Simulation summary

NbSiO4 (P1)
functional: r²SCAN
volume: 13.9 Å³ per atom

As1 Te3 (Ia-3d, No. 230)
functional: r2SCAN+rVV10
shear modulus: 12 GPa
Young's modulus: 34 GPa